DFT results

adsorbed H atom on C-precovered Rh(111), C precoverage 4.0 × 10¹⁴ cm⁻², supercell area of 1.01 nm²
functional: r2SCAN+rVV10//rev-vdW-DF2
remark: the same calculation in rev-vdW-DF2 missed its lab check on clean surfaces; the slab's lower magnetic state isn't used
formation energy with H2(g) as the reference state: -0.52 eV
E_ads − E_ads(clean surface), positive if weaker: 0.12 eV

SiHF adsorbate on Mo(110)
functional: rev-vdW-DF2
remark: this method missed its lab check
E_f [HF(g)/SiH4(g)/H2(g) reference]: -2.92 eV

interstitial O2 molecule in 1:2:1 amorphous In-Ga-Zn oxide (ratio In:Ga:Zn), average over void-adjacent sites, EF = EC, referenced to gas-phase O2
functional: r²SCAN
remark: a learned potential made the glass; not checked against measurements, and a related check on crystals missed; without dispersion
E_f (q = 0): 0.50 eV
E_f (q = -1): -0.09 eV
E_f (q = -2): -0.42 eV

interstitial chlorine in amorphous InGaZnO4, EF = E_CBM, with respect to ½Cl2, site geometry at charge -1: chloride ion, d(Cl–Ga) = 2.35 Å, d(Cl–Zn) = 2.54 Å
functional: r²SCAN
remark: a learned potential made the glass; not checked against measurements; one site in one model
E_f (q = -1): -0.76 eV